{"compound": "amorphous SiO2 with 4.1 OH per nm²", "system": "band of the Hf-N stretch of N bonded to two C and Hf (mixed with the skeletal bend at N bonded to two C and Hf; the 3rd highest in wavenumber of 3 such; one mode per cell) at the reacting site after the step O-H* + Hf(NEtMe)4 → O-Hf(NEtMe)3* + HNEtMe, 1.5 nm² cell", "method": "rev-vdW-DF2", "remark": "not checked against measurements; one small patch, and a learned potential made the glass; the product may have lower forms", "infrared intensity (per cell, field normal to the surface) [km/mol]": 0.8}